With r2SCAN+rVV10, we obtain for Nd5CSe4 (I4/m) a formation energy of -1.8 eV/atom.
Calculations on NaSr2IrO6 (P2_1/c) with r2SCAN meta-GGA yield a shear modulus of 41 GPa and a Young's modulus of 107 GPa.
Calculations on a TaPt2(001) slab (Cmcm) with the study of adsorption in HSE06 (starting from r2SCAN's structures) yield an adsorption energy of H by HSE06 of -0.55 eV.
Calculations on Cr4ZnGaC2 (P-6m2) with r2SCAN meta-GGA yield a formation energy of 0.0 eV/atom.
Calculations on an orthorhombic perovskite LaGaO3(121) slab with band alignment (HSE06, as a correction to r2SCAN) yield a barrier for electrons from GaN by HSE06 of 1.18 eV, a barrier for holes from GaN by HSE06 of 1.07 eV and a limiting barrier from GaN by HSE06 at the most stable face of 1.07 eV.
With r2SCAN meta-GGA, we obtain for CuGaOS (P4/nmm) a volume of 15 Å³/atom.
With r2SCAN meta-GGA, we obtain for SrSmAl3O7 (Cmm2) a density of 4.53 g/cm³ and an energy above competing phases of 10 meV/atom.
With the study of doping limits (r2SCAN+rVV10, against HSE06's band edges), we obtain for Bi14Te13S8 (R3) a n-type doping limit below the conduction-band bottom of -0.28 eV.
Calculations on kesterite Ag2CdSnSe4 with r2SCAN+rVV10 yield a density of 5.74 g/cm³ and a cohesive energy of 3.13 eV/atom. Experiment gives Ag2CdSnSe4 (orthorhombic, Cmc21) a density of 5.821 g/cm³ (X-ray density).
Calculations on Sc31TiAg32 (Im-3m) with r2SCAN meta-GGA yield a volume of 20 Å³/atom.
With r2SCAN meta-GGA, we obtain for Zr2Co (Fd-3m) a density of 7.18 g/cm³, a cohesive energy of 5.47 eV/atom and a states at Fermi level of 0.941 per eV per atom.
With r2SCAN+rVV10, we obtain for BaLa2ZnO5 (I4/mcm) a bulk modulus of 122 GPa.
With r2SCAN meta-GGA, we obtain for the (102) surface of SrZnO2 (Pnma) a surface energy of 1.2 J/m2.
With r2SCAN+rVV10, we obtain for CuIrF6 (R-3) a density of 6.54 g/cm³, an energy above competing phases of -59 meV/atom and a cohesive energy of 3.85 eV/atom.
Calculations on HgCdSeS (R3m) with r2SCAN+rVV10 yield a flatness of the equilibrium shape of 1 and a sphericity of the equilibrium shape of 0.90.
With a search for surface states (r2SCAN), we obtain for Sn2Ge2O7 (P-1) a computed gap at the face of 1.89 eV.
Calculations on Tl2ZnSnS4 (I-42m) with r2SCAN meta-GGA yield a net magnetic moment of 0.0 μB/atom.
With r2SCAN+rVV10, we obtain for Pb2S5 (P1) a formation energy of -0.3 eV/atom.
With r2SCAN meta-GGA, we obtain for ScMg2Ag (Fm-3m) a shear modulus of 33 GPa and a Young's modulus of 82 GPa.
Calculations on a La7BiTa8O8N16(101) slab (Fmm2) with r2SCAN meta-GGA (remark: may be polar) yield a surface energy of 1.5 J/m2.
With r2SCAN+rVV10, we obtain for CaMgSb (I4/mmm) a net magnetic moment of 0.0 μB/atom.
Calculations on the (100) surface of HfOsSi (Ima2) with the study of adsorption in HSE06 (starting from r2SCAN's structures) yield an adsorption energy of CO by HSE06 of -3.301 eV.
Calculations on the (031) surface of W3Cr5 (Amm2) (no spin) with DFT (PBEsol) yield a surface energy of 3.7 J/m2.
With r2SCAN+U+rVV10, we obtain for a cubic SrF2(111) slab an ionization energy of 8.1 eV. Experiment gives SrF2 (Fm-3m) an ionisation energy of 10.96 eV (printed as work function, Fermi energy plus half the gap).
With r2SCAN+rVV10, we obtain for CoRu11O48 (P1) a shear modulus of 11 GPa and a Young's modulus of 28 GPa.
With r2SCAN meta-GGA, we obtain for τ-Co23B6 a largest atomic moment of 2.23 μB, a magnetisation of 1.44 T, a size of the spin polarisation at Fermi level of 54 % and a lead of parallel spins over the best other order of 23 meV per magnetic atom.
Calculations on MgHgSi2As4 (I-4) with HSE06 hybrid DFT yield a computed least direct gap of 1.49 eV.
Calculations on Al31NbO48 (R3) with r2SCAN meta-GGA (remark: the magnetic order is undecided) yield a largest atomic moment of 0.93 μB, a magnetisation of 0.03 T and a lead of parallel spins over the best other order of 0.0 meV per magnetic atom.
Calculations on TaPt6Zn (P4/mmm) with r2SCAN meta-GGA yield a bulk modulus of 254 GPa.
With r2SCAN+rVV10, we obtain for FeTa2S6 (Cm) a volume of 18 Å³/atom.
With the study of adsorption in HSE06+D4 (starting from r2SCAN's structures), we obtain for the (122) surface of PdCu4 (P42/m) an adsorption energy of H by HSE06+D4 of -0.45 eV, an adsorption energy of CO by HSE06+D4 of -1.40 eV and an adsorption energy of H less that of CO by HSE06+D4 of 0.96 eV.
With r2SCAN meta-GGA, we obtain for interstitial H in MnGeN2 (Pna21) a binding energy of one added H atom of -1.23 eV, a volume that one added H atom takes up of 0.7 Å³ and a change of the cell's net moment with one H atom added of 1 μB.